Computed values

(112)[1-10] symmetric tilt grain boundary in C11b WSi2, T = 0 K, tension along the boundary normal with fixed in-plane cell, 42-site bicrystal 4.5 Å wide at its narrowest, 14 Å boundary separation, cutoff 450 eV, ε referenced to the clean bicrystal's length / r²SCAN / distance between the Si-W neighbours that the load stretches most (at 0% strain): 2.76 Å / radius of the largest void, to the nearest nucleus (at 0% strain): 2.3 Å